Computed values

Q: What does r2SCAN+rVV10 give for monoclinic C10H24N2O2 in P2_1, no. 4?
A: The calculated minimum direct band gap is 5.23 eV.

Task: estimate the r²SCAN result for Au2GaBi2 in C2/m.
Answer: V_zz at the Ga nucleus 4.31 ×10²¹ V/m², η_Q(Ga) 0.73, magnitude of e²qQ/h at the Ga site 17.8 MHz and highest ν_NQR(Ga) 9.67 MHz

Q: What does r²SCAN give for Hf5B6 in Cmmm?
A: The bulk modulus is 215 GPa.

Q: What does r²SCAN give for triclinic Bi6O18Ti3W in P1, no. 1?
A: The single-crystal elastic constant C44 is 51.4 GPa, the single-crystal elastic constant C55 is 65.0 GPa, the single-crystal elastic constant C66 is 44.7 GPa, the single-crystal elastic constant C14 is -4.5 GPa, the single-crystal elastic constant C15 is 1.9 GPa and the single-crystal elastic constant C16 is 2.7 GPa.